DFT results

- Ca3Cu2Zn7 (R-3m): r²SCAN nearest neighbours (Cu–Zn) 2.54 Å, nearest neighbours (Zn–Zn) 2.69 Å, nearest neighbours (Ca–Cu) 3.11 Å, nearest neighbours (Ca–Zn) 3.16 Å
- Ce(HSeO3)(SeO3) (Pca21): r2SCAN+rVV10 energy above hull 30 meV/atom, cohesive energy 4.63 eV/atom, density 4.73 g/cm³
- tetragonal CoTl₃Br₅ (No. 140): r2SCAN+U+rVV10 largest spin moment within a sphere 2.59 μB
- monoclinic CrMn₂Se₃S (No. 8): r²SCAN elastic constant (C46) -5.7 GPa